Simulation summary

- Ba2CdReO6 in Fm-3m, K substituting for Ba, 1 in 8: HSE03 DOS near EF (about ±0.4 eV) 0.118 states/eV per atom, spin polarization P close to the Fermi level 99.02 %, net magnetic moment of the simulation cell (spin only) 3 μ_B, largest single-site spin moment (m_max) 0.398 μ_B